Simulation summary

tetragonal Ba$_2$YPt$_4$Sn$_3$ (P$\bar{4}$m2, no. 115) by r2SCAN → states at the Fermi level 0.47 per eV per atom
orthorhombic Mo$_2$CuGa$_5$ (Cmmm, no. 65) by r2SCAN → states at the Fermi level 0.094 per eV per atom
La5Mg4Sn (P4/mmm) by r2SCAN → states at the Fermi level 0.87 per eV per atom
orthorhombic La$_6$AuIn$_3$ (Pnnm, no. 58) by r2SCAN → states at the Fermi level 0.63 per eV per atom
Y2PdCuGa4 (Amm2) by r2SCAN → states at the Fermi level 0.26 per eV per atom
Cu2AsO4 (I41/amd) by r2SCAN+U → states at the Fermi level 0.40 per eV per atom
orthorhombic ScNiB$_3$ (Cmcm, no. 63) by r2SCAN → states at the Fermi level 0.19 per eV per atom
tetragonal FeIr$_5$Al$_4$ (P4/mmm, no. 123) by r2SCAN → states at the Fermi level 0.20 per eV per atom
Sr3TcN3 (R-3) by r2SCAN → states at the Fermi level 0.15 per eV per atom
hexagonal V$_4$Al$_{23}$ (P6$_3$/mmc, no. 194) by r2SCAN → states at the Fermi level 0.40 per eV per atom
trigonal Sc$_3$HfAl$_8$ (P3m1, no. 156) by r2SCAN → states at the Fermi level 0.47 per eV per atom
Pd4Ag3Ga (I4/mmm) by r2SCAN → states at the Fermi level 0.22 per eV per atom
tetragonal MoCo$_2$Pt (I$\bar{4}$m2, no. 119) by r2SCAN → states at the Fermi level 0.52 per eV per atom
monoclinic TlCuPaS$_4$ (P2$_1$/m, no. 11) by r2SCAN → states at the Fermi level 0.12 per eV per atom
VCrNi14 (P4/mmm) by r2SCAN → states at the Fermi level 1.27 per eV per atom
cubic Sr$_4$Pt (Pm$\bar{3}$m, no. 221) by r2SCAN → states at the Fermi level 0.65 per eV per atom